First-principles data

- ZrAg4 (Immm), (001) surface, 21.8 Å film: SCAN+rVV10 density of states within about 0.2 eV of the Fermi level 0.424 states/eV per atom
- AsPdRu(110) slab (F-43m), t_film = 8.1 Å: GGA-PBEsol density of states within about 0.2 eV of the Fermi level 0.616 states/eV per atom